With r2SCAN+rVV10, we obtain for the etch step (*N)2(*NH)SiCl + HF(g) → (*N)2(*NH)SiF + HCl(g) (HF replacing Cl) on β-Si3N4(0001) slab covered with 6.0 Cl/nm² and 6.0 NH/nm² (1.50 nm² surface cell) a r(Si–F) (newly formed bond, product) of 1.60 Å.
With optB88-vdW//rev-vdW-DF2, we obtain for an adlayer of SiH3 on Si-terminated hexagonal MoSi2(10-11) (1.07 nm² cell) (remark: not checked against measurements) an adsorbate formation energy averaged over the layer, 0.9 nm⁻², with chemical potentials set by SiH4(g) and H2(g) of -0.71 eV, an adsorbate formation energy averaged over the layer, 2.8 nm⁻², with chemical potentials set by SiH4(g) and H2(g) of -0.54 eV and an adsorbate formation energy averaged over the layer, 3.7 nm⁻², with chemical potentials set by SiH4(g) and H2(g) of -0.53 eV.
Calculations on the V_Ga-Fe_Ga complex in wurtzite GaN (charge state -3, total spin 5/2, approximate point group C1) with PBEsol on HSE06 geometries yield a total spin population on the Fe atoms of 3.76 electrons, a total spin population on the Ga atoms of 0.18 electrons and a total spin population on the N atoms of 1.05 electrons.
Calculations on the gas-phase dissociative ionization e⁻ + Cu(acac)(SMe2) → Cu(SMe2)⁺ + acac + 2 e⁻ (acac: acetylacetonato) with ωB97M-V//ωB97X-D3(BJ) (remark: not checked against measurements) yield a thermochemical threshold Eth(0 K) of 9.70 eV.
Calculations on the Ru_W defect in tungstenite (S2W) (P63/mmc, No. 194) with G0W0 from r2SCAN + r2SCAN+rVV10 relaxation energies (remark: less sure for a partly filled d or f shell; a lower state may be missing; not converged with the cell's size; not checked against measurements) yield a transition level ε(-/0) measured from the VBM of 1.34 eV.
With detailed balance with unit sticking on optB88-vdW//rev-vdW-DF2, we obtain for SiCl4/NbSi2(10-12) (Si-terminated) (remark: the same calculation in rev-vdW-DF2 missed its lab check on binding energies) a log10(k_des/s⁻¹) at 200 °C of 10.8, a log10(k_des/s⁻¹) at 300 °C of 11.6 and a log10(k_des/s⁻¹) at 400 °C of 12.1.
With rev-vdW-DF2, we obtain for Si substituting for Al at the coincidence interface of Al3Sc(111) with two sheets of graphene (one solute per 0.87 nm² of interface, 3:16 surface-cell match, rotation angle 30°, graphene under 1.8% and 1.8% in-plane strain) (remark: the same calculation in r2SCAN missed its lab check; an idealized interface, with no sites tried inside the graphene) a Rice-Wang strengthening energy per solute atom (positive = strengthening, negative = embrittling), solute remaining on the Al3Sc surface of 0.01 eV.
Calculations on the Mg_i defect in 4H-CSi (4H host, orientation-averaged, defect in the +2 charge state, scattering by free electrons and holes omitted) with HSE06 (partly with r2SCAN force constants) + T-matrix and Boltzmann transport (remark: the same calculation in r2SCAN missed its lab check on dopants that give free carriers; the defect's scattering is probably a little low; from a small supercell, whose images affect the defect strongly) yield a kL (300 K, defect conc. 1e17 cm⁻³) of 471 W/mK, a lattice thermal conductivity at room temperature for a defect concentration of 1 × 10¹⁸ cm⁻³ of 466 W/mK, a phononic thermal conductivity at room temperature with 1 × 10¹⁹ defects per cubic centimetre of 426 W/mK, a phonon thermal conductivity at room temperature and a defect density of 1 × 10²⁰ cm⁻³ of 293 W/mK and a κph (T = 300 K, n_def = 1 × 10²¹ cm⁻³) of 140 W/mK.
Calculations on trilayer MoSe2–WSe2–WSe2 stacked AbA–CaC–AcA from the bottom up (bottom-up stacking notation, uppercase anions, strained into a commensurate 1×1 cell) with LDA (remark: not checked against measurements) yield a perpendicular separation of neighbouring atomic planes across the gap between layers 1 and 2 from the bottom of 3.060 Å and a perpendicular separation of neighbouring atomic planes across the gap between layers 2 and 3 from the bottom of 3.068 Å.
Calculations on a C atom (in C4H10AlO4; bonded to 3 H and O) of the adsorbed product of the step O-AlMe(OiPr)* + O3 → O-Al(OiPr)(OOOMe)* (earlier: AlMe2(OiPr) monomer binds at O-H and loses Me as CH4) on SiO2(101) (α-cristobalite, single SiOH: 4.9 nm⁻²) (surface coverage 0.61 nm⁻²) with PBEsol ΔSCF on r2SCAN+rVV10 geometries (remark: not checked against measurements; the product may have lower forms) yield a ΔBE(C 1s) vs. C bonded to 3 H and Al in AlMe2(OiPr)(g) of 2.93 eV.
Calculations on iPrOH adsorbed on bare cubic TaN(100), distorted (molecular adsorbate, areal density 0.65 nm⁻²) with r2SCAN+rVV10 (remark: this method missed its lab check; the thin slab distorts; the surface is metastable, as it has a lower form) yield an adsorbate binding energy Eb (more negative = stronger binding) of -1.36 eV.
With RPBE on rescaled r2SCAN geometries, we obtain for a free-standing [111] nanowire (d = 1.24 nm) of Ta (Im-3m, No. 229) (19-atom repeat unit) (remark: functionals differ widely on its moments) an electronic density of states at the Fermi energy, N(EF) of 1.45 states/(eV atom).
With PBEsol ΔSCF on r2SCAN+rVV10 geometries, we obtain for a C atom (in CHO2; bonded to H and 2 O) of reacted HCOOH (split into CHO2 (on Al) and H (on O)) on clean α-Al2O3(0001) (surface coverage 0.73 nm⁻²) (remark: not checked against measurements; other products may be lower; less sure, as electrons probably drifted into a level that the hole pulls down) a C 1s core-electron binding energy shift (ΔCEBE) from C attached to H and 2 O in gaseous HCOOH of -2.24 eV.
Calculations on an O atom (in C10H14IrO4; bonded to C and Ir; one of 4 alike) of the adsorbed product of the step Si-H* + Ir(acac)3 → Si-Ir(acac)2* + Hacac on Si(100)-(2×1), with one H on each dimer atom (coverage 0.85 per nm²) with r2SCAN ΔSCF on r2SCAN+rVV10 geometries (remark: not checked against measurements; the product may have lower forms) yield an initial-state part of the O 1s shift (relative to O bonded to C and Ir in gaseous Ir(acac)3) of 1.13 eV.
Calculations on the Br-loss channel forming Mg(NH2)⁻ in DEA to gaseous MgBr(NH2) with r2SCAN-D4//ωB97X-D3(BJ) (remark: not checked against measurements) yield a thermochemical threshold Eth(0 K) of 3.29 eV.
Calculations on O vacancy near the amorphous HfO2/amorphous InGaZnO4 interface (5.6 Å into the amorphous HfO2 from interface 2, total charge +2, reaction: H in the O vacancy + H on a nearby anion → the vacancy + H2) with HSE06 (remark: one path at one site in one model; the H2 is bound to the site; an end point may not be fully relaxed; may include a change elsewhere in the stack; the path dips below its end; the reactants have a lower arrangement; not checked against measurements) yield an energy of the final state relative to the initial state of -0.56 eV.
With harmonic transition-state theory on optB88-vdW//rev-vdW-DF2, we obtain for CCH2CH2C* dissociation to CCH2CHC* + H* at the (211) surface of iridium (remark: the same calculation in rev-vdW-DF2 missed its lab check on barriers) a log10(k1/s⁻¹), forward step, T = 200 °C of 3.1, a log10(k1/s⁻¹), forward step, T = 300 °C of 4.9, a log10(k1/s⁻¹), forward step, T = 400 °C of 6.1 and a log10 of the reverse rate constant in s⁻¹ at 300 °C, per site at unit coverages of 3.4.
Calculations on the gas-phase dissociative ionization e⁻ + AlMeI2 → AlMeI + I⁺ + 2 e⁻ with B2GP-PLYP-D3(BJ)//ωB97X-D3(BJ) (remark: not checked against measurements) yield a thermochemical threshold Eth(0 K) of 13.80 eV.
Calculations on the product complex of the gas-phase reaction Al(CH3CH(CH3)O)(CH3)2 + Si(OOH)(OSiH3)3 → Al(OOSi(OSiH3)3)(CH3)2 + CH3CH(CH3)OH (singlet; second reactant: a molecular model of a hydroperoxide; surface modeled: silica) with ωB97X-D3(BJ) yield a distance between the H and O atoms that become bonded in the reaction of 0.98 Å and a bond order (Mayer) of the H–O bond formed on going from reactants to products of 0.89.
With r2SCAN ΔSCF on r2SCAN+rVV10 geometries, we obtain for a C atom (in C6H5S; bonded to H and 2 C) of reacted PhSH (split into C6H5S (on Ru) and H (on Ru)) on pristine Ru(0001) (surface coverage 0.99 nm⁻²) (remark: not checked against measurements; other products may be lower) a core-level C 1s binding-energy shift (relative to C bonded to H and 2 C in gaseous PhSH, 1.39 and 1.40 Å from its heavy neighbours, after adding the adsorbate-free surface's work function) of -0.73 eV, an initial-state part of the C 1s shift (relative to C bonded to H and 2 C in gaseous PhSH, 1.39 and 1.40 Å from its heavy neighbours, after adding the adsorbate-free surface's work function) of 2.19 eV and a final-state (screening) part of the C 1s shift (relative to C bonded to H and 2 C in gaseous PhSH, 1.39 and 1.40 Å from its heavy neighbours, after adding the adsorbate-free surface's work function) of -2.92 eV.
With ωB97M-V//r2SCAN+rVV10, we obtain for the reaction Hf(CH3)* + F* + CH4(g) → Hf(CH3)2* + HF(g) at the added Hf atom (originally bonded to 6 F) on HfF4(100) carrying one additional HfF4 formula unit (1.52 nm² surface cell) (remark: not checked against measurements) a ΔE of ligand uptake of 2.37 eV.
Calculations on Ir2Si (iridium silicide) (Pnma, No. 62) (r2SCAN-relaxed structure, b < a < c) with HSE06 + Boltzmann transport with a constant mean free path (remark: not checked against measurements) yield a three-axis average of the transverse orbital MR at a field-mean free path product of 100 T nm of 1.4 %, a three-axis average of the transverse orbital MR at a field-mean free path product of 1000 T nm of 36 %, an orbital contribution to the longitudinal magnetoresistance at Bλ = 100 T nm, averaged over x, y and z of 0.76 % and an orbital contribution to the longitudinal magnetoresistance at Bλ = 1000 T nm, averaged over x, y and z of 21 %.
With optB88-vdW//rev-vdW-DF2, we obtain for the reaction AlFI* → AlI* + F* on Al/Co-terminated CoAl(110) (remark: the same calculation in rev-vdW-DF2 missed its lab check; a bond is so stretched that an adsorbate may be little more than its pieces) an activation energy from the adsorbed reactant of 1.36 eV.
With RPBE on r2SCAN geometries, we obtain for substitutional silver on an tungsten site in a-Ta40W35Si25 (averaged over the different sites) (remark: not checked against measurements; a learned potential made the glass; only 1 site gave a value; sites were chosen for an easy hop of the host's atom) a binding energy to a neighboring W vacancy (positive = attractive) of 0.16 eV, an activation barrier for a jump into an adjacent vacant W site of 1.69 eV and a Q − Q_self for the vacancy hop, with W as the self-diffusing atom (barrier difference less binding) of -1.06 eV.
With TASK on r2SCAN+rVV10 geometries, we obtain for a shorted capacitor of polar (Pca21) Hf0.5Zr0.5O2 (001) between Mo(110) electrodes (8 cation planes thick, ordered alloy, bcc Mo strained to fit the film, abrupt single-domain model, polarization counted from cubic fluorite, with Al in place of all the outermost cations and 1/2 O removed for each outermost cation at its top interface, polarized away from the top interface) (remark: not checked against measurements) a Δ(E_CBM − EF) at the top interface relative to the stoichiometric termination of 1.12 eV.
With PBE0-D3(BJ) on r2SCAN+rVV10 geometries, we obtain for the reaction Si-O + HF → Si-F + H-O of one molecule with one Si-O bond in p-OSG (SiCOH) with 2 CH3 per 3 Si (cell composition Si27C18O45H54) (single site chosen for a low-energy transition state: bond length 1.62 Å, Si under attack with 3 O and 1 C neighbors, departing O with 2 Si neighbors and a bond angle of 136°) (remark: not checked against measurements; the glass is a bond-switching model) an energy of the pre-reaction complex relative to the gas-phase molecule and the bare glass of -0.38 eV.
With LDA, we obtain for tetragonal (P42/nmc) Hf0.75Zr0.25O2 with Al on 12.5% of the cation sites and compensating vacancies on 3.12% of the O sites (stress-free, one quasi-random Hf21Zr7Al4O62 cell) (remark: not checked against measurements; the tetragonal cell is distorted, and is tetragonal only on average) an ε∞ (mean) of 4.98.
Calculations on Ir on Fe(100) in pseudomorphic registry with PBEsol (remark: the same calculation in r2SCAN+rVV10 missed its lab check on wetting) yield a ΔE per atom for adding monolayer 1 from unstrained bulk metal (< 0 for wetting) of -0.04 eV, an incremental formation energy per atom of layer 2 vs. unstrained bulk metal of 0.31 eV, an incremental formation energy per atom of layer 3 vs. unstrained bulk metal of -0.07 eV, an excess surface energy of the monolayer-covered substrate over the bare substrate, bulk-metal reference of -0.08 J/m², a per-atom atomization energy of the first adsorbed monolayer, to free atoms and the bare substrate of 8.41 eV and an energy cost per atom of placing the first monolayer in the second layer, with the substrate's top layer above it of 0.02 eV.
With LDA, we obtain for polar orthorhombic (Pca21) ZrO2 with La on 3.12% of the cation sites and Cl on 1.56% of the anion sites (fully relaxed, single Zr31LaO63Cl SQS) an εr^S (static, mean) of 25.1, a static k value along the long a-axis at fixed strain of 21.7, a constant-strain static dielectric constant, b-axis component of 27.6 and an εc at fixed strain (static, polar axis) of 26.0.
With binary-encounter-Bethe (BEB) theory on Hartree-Fock orbitals with an ωB97M-V threshold, we obtain for gaseous AlMe2(NiPr2) (name: (diisopropylamido)dimethylaluminium) (remark: not checked against measurements) an electron-impact TICS at 50 eV of 25.5 Å², an electron-impact TICS at 70 eV of 27.0 Å², an electron-impact TICS at 100 eV of 26.2 Å², an electron-impact TICS at 200 eV of 20.6 Å², an electron-impact TICS at 500 eV of 12.0 Å² and an electron-impact TICS at 1000 eV of 7.22 Å².
Calculations on one Sb adatom on unsupported monolayer graphene bearing a divacancy in the 555-777 configuration (saddle-point geometry for through-sheet diffusion) with r2SCAN+rVV10 yield a distance of the atom from the monolayer mid-plane of 0.00 Å, a net atomic charge of Sb from Bader analysis of 1.75 e, a Hirshfeld magnetic moment of Sb of 0.00 μ_B, a total magnetic moment of 0 μ_B, a nearest-neighbor Sb–C distance of 2.00 Å and a sheet distortion energy (E_dist) of 10.39 eV.
With B2GP-PLYP-D3(BJ)//ωB97X-D3(BJ), we obtain for the gas-phase dissociative ionization e⁻ + Ir(hfac)(C2H4)2 → Ir(hfac)(C2H4)⁺ + C2H4 + 2 e⁻ (hfac: hexafluoroacetylacetonato) (remark: not checked against measurements) a thermochemical threshold Eth(0 K) of 10.46 eV.